Simulation summary

V_O + N near the interface of a-Al2O3 on a-InGa3Zn2O8, distance from interface 1 into the amorphous InGa3Zn2O8: 1.1 Å by HISS (remark: one site in one model; includes a wider rearrangement of the stack; the same calculation in HSE06 missed its lab check) -> E(+2/-1) − EV, with EV of amorphous InGa3Zn2O8 2.75 eV